ordered Zr$_{0.5}$Ti$_{0.5}$Al (#123) was studied in r²SCAN, where its interband ε2 (0.5 eV) equals 71, its interband ε2 (0.75 eV) equals 55, its interband ε2 (1 eV) equals 28, its interband ε2 (1.25 eV) equals 26, its interband ε2 (1.5 eV) equals 20 and its interband ε2 (2 eV) equals 17.
TaCo$_{4}$Au (#216) was studied in r²SCAN, where its interband ε2 (3 eV) equals 18 and its interband ε2 (5 eV) equals 9.2.
Within r²SCAN, CuTi$_{3}$S$_{6}$ (#148) is found to have an interband ε2 (0.5 eV) of 3.6, an interband ε2 (0.75 eV) of 5.0, an interband ε2 (1 eV) of 12, an interband ε2 (1.25 eV) of 15, an interband ε2 (1.5 eV) of 14 and an interband ε2 (2 eV) of 10.
Ni$_{7}$AlGe$_{2}$ (#139) was studied in r²SCAN, where its interband ε2 (3 eV) equals 9.7 and its interband ε2 (5 eV) equals 6.5.
Ti$_{2}$MnAl (#123) was studied in r²SCAN, where its interband ε2 (3 eV) equals 27 and its interband ε2 (5 eV) equals 6.7.
Ta5NbMo6 (Immm) was studied in r²SCAN, where its interband ε2 (0.5 eV) equals 46, its interband ε2 (0.75 eV) equals 32, its interband ε2 (1 eV) equals 27, its interband ε2 (1.25 eV) equals 29, its interband ε2 (1.5 eV) equals 20 and its interband ε2 (2 eV) equals 16.
Within r²SCAN, Ta$_{4}$CrRu$_{3}$ (#123) is found to have an interband ε2 (0.5 eV) of 67, an interband ε2 (0.75 eV) of 40, an interband ε2 (1 eV) of 28, an interband ε2 (1.25 eV) of 28, an interband ε2 (1.5 eV) of 28 and an interband ε2 (2 eV) of 26.
Ti2Ni3Al (Cmmm) was studied in r²SCAN, where its interband ε2 (3 eV) equals 23 and its interband ε2 (5 eV) equals 8.9.
Ca2IrAuC (P4/mmm) was studied in r²SCAN, where its interband ε2 (0.5 eV) equals 7.9, its interband ε2 (0.75 eV) equals 7.6, its interband ε2 (1 eV) equals 16, its interband ε2 (1.25 eV) equals 19, its interband ε2 (1.5 eV) equals 17 and its interband ε2 (2 eV) equals 9.1.
La$_{4}$P$_{3}$Cl (#65) was studied in r²SCAN+rVV10, where its interband ε2 (0.5 eV) equals 19, its interband ε2 (0.75 eV) equals 8.7, its interband ε2 (1 eV) equals 3.1, its interband ε2 (1.25 eV) equals 1.4, its interband ε2 (1.5 eV) equals 1.3 and its interband ε2 (2 eV) equals 3.1.
Within r²SCAN, ScTiAu$_{4}$Al$_{2}$ (#123) is found to have an interband ε2 (0.5 eV) of 40, an interband ε2 (0.75 eV) of 35, an interband ε2 (1 eV) of 33, an interband ε2 (1.25 eV) of 26, an interband ε2 (1.5 eV) of 20 and an interband ε2 (2 eV) of 17.
Within r²SCAN, Sr$_{2}$Pt$_{2}$Ag (#15) is found to have an interband ε2 (3 eV) of 9.0 and an interband ε2 (5 eV) of 6.7.